{"compound": "AlF* on Rh(111)", "method": "detailed balance with unit sticking on RPBE//rev-vdW-DF2", "remark": "the same calculation in rev-vdW-DF2 missed its lab check on binding energies", "log10 of the desorption rate constant in s⁻¹ (200 °C)": -13.1, "log10 of the desorption rate constant in s⁻¹ (300 °C)": -8.1, "log10 of the desorption rate constant in s⁻¹ (400 °C)": -4.6}
{"compound": "SiH2Br on (110)-oriented tetragonal MoSi2 with a mixed Mo/Si terminating layer", "method": "optB88-vdW//rev-vdW-DF2", "remark": "the same calculation in rev-vdW-DF2 missed its lab check; some starts fell apart, so it may be short-lived", "formation energy (against SiH4(g), HBr(g) and H2(g)) [eV]": -2.17}
{"compound": "isolated platinum adatom on an unsupported phosphorene monolayer", "method": "rev-vdW-DF2", "remark": "not checked against measurements", "formation energy when neutral (from fcc Pt) [eV]": 0.92}
{"compound": "bare Ni(111)", "system": "ordered monolayer of the thiol C2H6S (R-SH → RS* + ½ H2, R = ethyl), 5.5 molecules per nm², 2 per cell", "method": "rev-vdW-DF2", "mean number of bonds to the surface [per molecule]": 2.5, "mean bond length from the molecule's S to the surface's Ni [Å]": 2.22}
{"compound": "gas-phase reaction Ti(CH3)2Cp2 → Ti(CH2)Cp2 + CH4", "method": "rev-vdW-DF2//PBE0-D3(BJ)", "remark": "not checked against measurements", "reaction enthalpy at 298 K [kJ/mol]": 81.0}
{"compound": "SiMe2Cl2 adsorbed on bare Si(100), with buckled dimers (p(2×2))", "system": "coverage 0.85 per nm², reacted: split into SiC2H6Cl (on Si) and Cl (on Si), 1 Si-Cl bond opened", "method": "rev-vdW-DF2//r2SCAN+rVV10", "remark": "the same calculation in r2SCAN+rVV10 missed its lab check; other products may be lower", "reactive adsorption energy from the gas (negative if exothermic) [eV]": -2.27}
{"compound": "clean Cu(111)", "system": "Br atom (bonded to Hf, and to 2 Cu of the surface; one of 2 alike) of intact adsorbed HfBr4, coverage = 1.14/nm2", "method": "r2SCAN ΔSCF on r2SCAN+rVV10 geometries", "remark": "not checked against measurements", "core-level Br 3d5/2 binding-energy shift (relative to Br bonded to Hf in gaseous HfBr4, after adding the adsorbate-free surface's work function) [eV]": -2.29, "initial-state part of the Br 3d5/2 shift (relative to Br bonded to Hf in gaseous HfBr4, after adding the adsorbate-free surface's work function) [eV]": 0.18, "final-state (screening) part of the Br 3d5/2 shift (relative to Br bonded to Hf in gaseous HfBr4, after adding the adsorbate-free surface's work function) [eV]": -2.47}
{"compound": "an O vacancy with added 2 H near the interface of amorphous Al2O3 on amorphous In3GaZn2O8", "system": "0.4 Å into the amorphous Al2O3 from interface 1", "method": "TASK", "remark": "one site in one model; shallow levels aren't counted; the passivant doesn't stay bonded at the defect", "stable charge with the Fermi level at the VBM of amorphous In3GaZn2O8 [e]": 4, "stable charge with the Fermi level at the CBM of amorphous In3GaZn2O8 [e]": 2}
{"compound": "O⁻ production by DEA to gas-phase TiOF2 with TiF2 as the neutral fragment", "method": "B2GP-PLYP-D3(BJ)//ωB97X-D3(BJ)", "remark": "not checked against measurements", "thermochemical threshold energy at 0 K [eV]": 5.56}
{"compound": "pristine amorphous InGaZnO4 surface", "system": "etch step HF(g) → F (on 1 Ga) + H (on 1 O) (HF splitting its H-F bond, starting over Ga and O), A = 1.16 nm² per surface cell", "method": "r2SCAN+rVV10", "remark": "not checked against measurements; no saddle was found; one patch of a glass that a learned potential made; the barrier from the intact adsorbed state is unknown", "activation barrier (from the start of the path) [eV]": 0.00}
{"compound": "clean W(110)", "system": "reaction Hf(OtBu)4 → C16H35HfO4* + H* (by C-H scission; Hf(OtBu)4 = tetrakis(tert-butoxo)hafnium) at a full inhibitor layer of bis(dimethylamino)dimethylsilane (bound by SiMe2(NMe2)2 → SiC4H12N* + C2H6N*; 1.3 per nm²), less one molecule per cell,, slab cell with a surface area of 1.48 nm²", "method": "r2SCAN+rVV10", "reacting C-H distance at the transition state [Å]": 1.44, "reacting H-W distance at the transition state [Å]": 1.83, "reacting C-W distance at the transition state [Å]": 2.35}
{"compound": "h-BN monolayer, free-standing, with a 21.8° tilt grain boundary of 5- and 7-membered rings with like-atom B-B bonds, and one Cd atom", "system": "adsorbed from below", "method": "r2SCAN+rVV10", "Bader charge of Cd [e]": 0.04, "Hirshfeld moment of Cd [μB]": 0.00, "net spin moment [μB]": 0, "shortest Cd-B distance [Å]": 3.46}
{"compound": "gallium- and yttrium-codoped wurtzite AlN, with 8.33% and 8.33% of cation sites occupied, respectively", "system": "fully relaxed, single Al40Ga4Y4N48 SQS, single domain", "method": "GGA-PBEsol", "remark": "not checked against measurements", "piezoelectric constant e33 [C/m²]": 1.63, "piezoelectric constant e31 [C/m²]": -0.63, "piezoelectric constant e15 [C/m²]": -0.39, "piezoelectric constant e31,f of a clamped film [C/m²]": -1.22}
{"compound": "surface reaction RhH(PF3)2_ads → RhH(PF3)_ads + PF3_ads at the Al/Rh-terminated (110) surface of RhAl", "method": "optB88-vdW//rev-vdW-DF2", "remark": "this method puts whole depositions too far uphill", "reaction energy (each species adsorbed separately) [eV]": -0.42}
{"compound": "beryllium- and zirconium-codoped wurtzite AlN, with 12.5% and 12.5% of cation sites occupied, respectively", "system": "zero pressure, one Al36Be6Zr6N48 SQS", "method": "r2SCAN+rVV10", "mean Bader charge of Al [e]": 2.50, "mean Bader charge of Zr [e]": 2.30, "mean Bader charge of Be [e]": 1.73, "mean Bader charge of N [e]": -2.38}
{"compound": "lanthanum-doped wurtzite Al0.67Sc0.33N (16.7% of cation sites)", "system": "(0001) film, equibiaxial strain -2%, one SQS realization, cell contents Al24Sc16La8N48", "method": "r²SCAN", "remark": "not checked against measurements", "static permittivity perpendicular to c (at fixed strain)": 13.71, "static permittivity along c (at fixed strain)": 16.12}